HISS gives the (111) surface of La3Sb (Pm-3m) (8.5 Å film) a density of states within about 0.2 eV of the Fermi level of 1.123 states/eV per atom.
DFT-LDA predicts that Ti3VC2Sb2(11-20) surface (#156) (8.0 Å thick layer) has a density of states within about 0.2 eV of the Fermi level of 0.569 states/eV per atom.
hybrid DFT (HSE06) gives the (11-20) surface of HfZrN (P3m1) (8.1 Å film) a density of states within about 0.2 eV of the Fermi level of 0.411 states/eV per atom.
r2SCAN-L predicts that WRhPtNi(100) surface (#119) (9.5 Å thick layer) has a density of states within about 0.2 eV of the Fermi level of 1.013 states/eV per atom.
r2SCAN+SOC predicts that Y2AgSe (#63) has a density of states within about 0.2 eV of the Fermi level of 0.504 states/eV per atom.
r2SCAN+rVV10+SOC gives the (10-10) surface of Zr3RuRh2 (P-3m1) (15.9 Å film) a density of states within about 0.2 eV of the Fermi level of 0.731 states/eV per atom.
DFT (PBEsol) predicts that Ca3RhIn3Ge2(10-10) surface (#189) (19.0 Å thick layer) has a density of states within about 0.2 eV of the Fermi level of 0.652 states/eV per atom.
SCAN+rVV10 predicts that the (010) surface of Y2PdAuAl4 (Amm2) (8.7 Å film) has a density of states within about 0.2 eV of the Fermi level of 0.486 states/eV per atom.
DFT-LDA gives Hf2InB2 (Cmmm) a density of states within about 0.2 eV of the Fermi level of 0.305 states/eV per atom.
DFT (PBEsol) gives MnNi3(0001) surface (#166) (4.0 Å thick layer) a density of states within about 0.2 eV of the Fermi level of 1.256 states/eV per atom, a spin polarisation near the Fermi level of -39.41 % and a largest spin moment on one atom of 3.551 μB.
PBEsol+SOC gives VNbO4(001) surface (#12) (6.2 Å thick layer) a density of states within about 0.2 eV of the Fermi level of 0.502 states/eV per atom, a largest spin moment on one atom of 1.787 μB and a largest orbital moment on one atom, in size of 0.076 μB.
hybrid DFT (HSE06) predicts that YNi2Al2 (#139) has a density of states within about 0.2 eV of the Fermi level of 0.508 states/eV per atom.
DFT (r2SCAN) gives Y3PdAg2(110) surface (#123) (7.5 Å thick layer) a density of states within about 0.2 eV of the Fermi level of 0.812 states/eV per atom.
vdW-DF3-opt2 gives a 2D sheet of Hf2ZrNbS8 (#6) (1-layer-thick film) a density of states within about 0.2 eV of the Fermi level of 0.356 states/eV per atom.
DFT (r2SCAN) predicts that Y5Pd4In (#123) has a density of states within about 0.2 eV of the Fermi level of 0.547 states/eV per atom.
r2SCAN+SOC gives Zr2Zn3(001) surface (#63) (8.4 Å thick layer) a density of states within about 0.2 eV of the Fermi level of 1.120 states/eV per atom.
DFT (r2SCAN) gives the (0001) surface of IrAl3 (P63/mmc) (3.9 Å film) a density of states within about 0.2 eV of the Fermi level of 1.453 states/eV per atom.
TM gives a 2D sheet of Cu2MoBr6 (#148) (1-layer-thick film) a density of states within about 0.2 eV of the Fermi level of 0.626 states/eV per atom, a spin polarisation near the Fermi level of 97.19 % and a largest spin moment on one atom of 1.986 μB.
DFT (r2SCAN) predicts that a slab cut parallel to the (010) plane of Ca3PdCu (≈8-Å-thick layer with the outermost Ca substituted by Sr, indices in the ordered crystal's lattice basis) has a density of states within about 0.2 eV of the Fermi level of 0.548 states/eV per atom.
DFT (r2SCAN) gives Ir2CoPt(110) surface (#99) (7.6 Å thick layer) a density of states within about 0.2 eV of the Fermi level of 1.257 states/eV per atom, a spin polarisation near the Fermi level of -9.10 % and a largest spin moment on one atom of 2.125 μB.
hybrid DFT (HSE06) gives Heusler NbCo2Ga a density of states within about 0.2 eV of the Fermi level of 0.234 states/eV per atom, a spin polarisation near the Fermi level of 1.60 % and a largest spin moment on one atom of 1.398 μB.
r2SCAN+D3(BJ)-ATM predicts that Pt2Pd(110) surface (#139) (7.8 Å thick layer) has a density of states within about 0.2 eV of the Fermi level of 1.660 states/eV per atom.
DFT (r2SCAN) gives RhPt2Zn(100) surface (#139) (7.7 Å thick layer) a density of states within about 0.2 eV of the Fermi level of 0.837 states/eV per atom, a spin polarisation near the Fermi level of 6.76 % and a largest spin moment on one atom of 0.448 μB.
DFT (PBEsol) gives a slab cut parallel to the (110) plane of Mg2AuAg (~9 Å thick, outermost Ag replaced by Cu) (remark: doubtful) a density of states within about 0.2 eV of the Fermi level of 0.359 states/eV per atom.